{"formula": "Zn₂Ge₂AsP₃", "sg": "C2", "xc": "r2SCAN's bands fitted to HSE06's (with spin-orbit coupling)", "electronic band gap used (HSE06 hybrid functional, spin-orbit effects included) [eV]": 1.76}
{"formula": "La3InTe6", "sg": "Cmc21", "xc": "r2SCAN's bands fitted to HSE06's (with spin-orbit coupling)", "electronic band gap used (HSE06 hybrid functional, spin-orbit effects included) [eV]": 1.35}
{"formula": "Mg2HgTe3", "sg": "Imm2", "case": "temperature: 600, bands: hse06, carriers: holes, doping: 19", "xc": "r2SCAN's bands fitted to HSE06's (with spin-orbit coupling)", "electronic band gap used (HSE06 hybrid functional, spin-orbit effects included) [eV]": 1.78}
{"formula": "chalcopyrite Ga₂AsP", "sg": "I-42d", "xc": "r2SCAN's bands fitted to HSE06's (with spin-orbit coupling)", "electronic band gap used (HSE06 hybrid functional, spin-orbit effects included) [eV]": 1.99}